Computed values

* ScRhGe (scandium rhodium germanide) [Pnma], (210)-oriented surface: r2SCAN+rVV10 WF 4.3 eV